Computed values

## Cu₄Ga₃AlO₈ (No. 10), cadmium incorporated on the gallium sublattice (Cd(Ga)) (site 2 of 3), substitution level 1/6
GGA-PBEsol results
net spin magnetization integrated over the cell: 1 Bohr magnetons
largest atomic spin magnetic moment: 0.095 Bohr magnetons

## Ca₄Mg₃H₁₄ (No. 189), neutral vacancy on the hydrogen sublattice (V(H)) (12-fold site), calculated in a cell of 63 atoms
GGA-PBEsol results
net spin magnetization integrated over the cell: 1 Bohr magnetons
largest atomic spin magnetic moment: 0.047 Bohr magnetons

## NbSeBr₃ (No. 13), neutral interstitial niobium (Nbᵢ), calculated in a cell of 40 atoms
HSEsol results
net spin magnetization integrated over the cell: 1 Bohr magnetons
largest atomic spin magnetic moment: 1.075 Bohr magnetons

## Co₃Se₄O₁₀Cl₂ (No. 12), lithium incorporated on the cobalt sublattice (Li(Co)) (site 1 of 2), substitution level 1/6
r2SCAN+rVV10 results
net spin magnetization integrated over the cell: 16 Bohr magnetons
largest atomic spin magnetic moment: 2.742 Bohr magnetons

## Hg₂ZnSTe₂ (No. 8), antimony incorporated on the tellurium sublattice (Sb(Te)) (site 2 of 4), substitution level 1/12
DFT-LDA results
remark: doubtful
net spin magnetization integrated over the cell: 0.002 Bohr magnetons
largest atomic spin magnetic moment: 0.000 Bohr magnetons

## HfZrTiS6 (P3m1), Sb substituting for S (site 6 of 6), 1 in 24
MS1 results
remark: doubtful: the moment doesn't fit the electron count, so bands are partly filled on this k-mesh
net spin magnetization integrated over the cell: 0.556 Bohr magnetons
largest atomic spin magnetic moment: 0.119 Bohr magnetons

## Ga₂BiSbO₈ (No. 65), neutral vacancy on the bismuth sublattice (V(Bi)), calculated in a cell of 48 atoms
r2SCAN+D4 results
net spin magnetization integrated over the cell: 5 Bohr magnetons
largest atomic spin magnetic moment: 0.847 Bohr magnetons

## K2NiF4-type Ba₂ZrO₄, strontium incorporated on the zirconium sublattice (Sr(Zr)), substitution level 1/5
WC results
net spin magnetization integrated over the cell: 2 Bohr magnetons
largest atomic spin magnetic moment: 0.375 Bohr magnetons

## β-ZnP2 (P21/c), Pd substituting for P (site 1 of 4), 1 in 32
r²SCAN results
net spin magnetization integrated over the cell: 1 Bohr magnetons
largest atomic spin magnetic moment: 0.198 Bohr magnetons

## Ho₃CuSiS₇ (No. 173), neutral vacancy on the sulfur sublattice (V(S)) (site 1 of 3), calculated in a cell of 24 atoms
GGA-PBEsol results
remark: doubtful
net spin magnetization integrated over the cell: 23.56 Bohr magnetons
largest atomic spin magnetic moment: 3.702 Bohr magnetons

## In₇GaP₄As₄ (No. 25), neutral interstitial phosphorus (Pᵢ), calculated in a cell of 32 atoms
MVS results
net spin magnetization integrated over the cell: 1 Bohr magnetons
largest atomic spin magnetic moment: 0.168 Bohr magnetons

## orthorhombic LaTaO₄, barium incorporated on the lanthanum sublattice (Ba(La)), substitution level 1/4
PBEsol+SOC results
net spin magnetization integrated over the cell: 0.988 Bohr magnetons
largest atomic spin magnetic moment: 0.348 Bohr magnetons
largest orbital moment magnitude on any atom: 0.006 Bohr magnetons

## Cs₂Ca₂PAs (No. 99), lanthanum incorporated on the calcium sublattice (La(Ca)), substitution level 1/8
optB88-vdW results
remark: doubtful
net spin magnetization integrated over the cell: 0.004 Bohr magnetons
largest atomic spin magnetic moment: 0.000 Bohr magnetons

## K₃Ag₃Sb₂ (No. 166), germanium incorporated on the antimony sublattice (Ge(Sb)), substitution level 1/8
BLYP results
net spin magnetization integrated over the cell: 0.933 Bohr magnetons
largest atomic spin magnetic moment: 0.371 Bohr magnetons

## MgZnHfO4 (Imma), neutral Zn-on-Hf antisite, 28-atom cell
SCAN+rVV10 results
net spin magnetization integrated over the cell: 2 Bohr magnetons
largest atomic spin magnetic moment: 0.250 Bohr magnetons

## NiCr₂S₄ (No. 141), zinc incorporated on the nickel sublattice (Zn(Ni)), substitution level 1/4
HSE results
remark: doubtful
net spin magnetization integrated over the cell: 18 Bohr magnetons
largest atomic spin magnetic moment: 2.954 Bohr magnetons

## Na₂CdSnCl₆ (No. 146), neutral antisite tin on the sodium sublattice (Sn(Na)) (site 2 of 2), calculated in a cell of 30 atoms
DFT-LDA results
remark: doubtful
net spin magnetization integrated over the cell: 0.000 Bohr magnetons

## LaFeO3 (Imma), neutral Fe-on-La antisite, 40-atom cell
HSE results
net spin magnetization integrated over the cell: 45 Bohr magnetons
largest atomic spin magnetic moment: 4.179 Bohr magnetons

## KHBr₂ (No. 140), sulfur incorporated on the bromine sublattice (S(Br)), substitution level 1/16
TASK results
net spin magnetization integrated over the cell: 1 Bohr magnetons
largest atomic spin magnetic moment: 0.553 Bohr magnetons

## CdZnSn₂As₄ (No. 82), neutral antisite tin on the arsenic sublattice (Sn(As)), calculated in a cell of 40 atoms
DFT-LDA results
remark: doubtful
net spin magnetization integrated over the cell: 0.242 Bohr magnetons
largest atomic spin magnetic moment: 0.058 Bohr magnetons

## HfSi₂C₃ (No. 156), aluminum incorporated on the silicon sublattice (Al(Si)) (site 4 of 4), x_Al = 6.25%
r²SCAN results
remark: doubtful: the moment doesn't fit the electron count, so bands are partly filled on this k-mesh
net spin magnetization integrated over the cell: 0.748 Bohr magnetons
largest atomic spin magnetic moment: 0.077 Bohr magnetons

## Ge₂As₂Te₅ (No. 164), vanadium incorporated on the germanium sublattice, substitution level 1/8
mTASK results
net spin magnetization integrated over the cell: 3 Bohr magnetons
largest atomic spin magnetic moment: 2.793 Bohr magnetons

## K₂SrTa₂O₇ (No. 139), fluorine incorporated on the oxygen sublattice (F(O)) (site 1 of 3), substitution level 1/14
DFT-LDA results
remark: doubtful
net spin magnetization integrated over the cell: 0.065 Bohr magnetons
largest atomic spin magnetic moment: 0.012 Bohr magnetons

## ScBi₃O₆ (No. 14), lead incorporated on the bismuth sublattice (Pb(Bi)) (6-fold site), substitution level 1/12
GGA-PBEsol results
remark: doubtful: the moment doesn't fit the electron count, so bands are partly filled on this k-mesh
net spin magnetization integrated over the cell: 0.832 Bohr magnetons
largest atomic spin magnetic moment: 0.146 Bohr magnetons